Simulation summary

Zr₆C₃O₂N (space group C2/m) by r2SCAN meta-GGA -> bulk modulus 222 GPa
CrV₂Te₃Se (space group Cm) by r2SCAN meta-GGA -> bulk modulus 61 GPa
Ni₈Pt (space group I4/mmm) by r2SCAN meta-GGA -> bulk modulus 224 GPa
Sr₃Pt₄Zn₇ (space group C2/m) by r2SCAN meta-GGA -> bulk modulus 71 GPa
Pd₃ScO₆ (space group Cmmm) by r2SCAN meta-GGA -> bulk modulus 206 GPa
CrTa2SeS5 (space group Cm) by r2SCAN+rVV10 -> bulk modulus 46 GPa
CrRhGeO₆ (space group P4₂nm) by r2SCAN+U -> bulk modulus 247 GPa
Y₄GaSe₂S (space group P2/m) by r2SCAN meta-GGA -> bulk modulus 75 GPa